DFT results

1. BeHg₃S₄ (P4̄3m, #215): MVS hole effective mass m_h* harmonically averaged over directions 0.944 m₀
2. BiSeBr (P3m1), sheet, 2 layers: LDA hole effective mass m_h* harmonically averaged over directions 1.052 m₀
3. Hg₂Zn₃Se₅ (Imm2, #44): r2SCAN+SOC hole effective mass m_h* harmonically averaged over directions 0.136 m₀
4. TiGeTe₆ (C2/m, #12), 2D sheet, 2 layers: rev-vdW-DF2 hole effective mass m_h* harmonically averaged over directions 0.163 m₀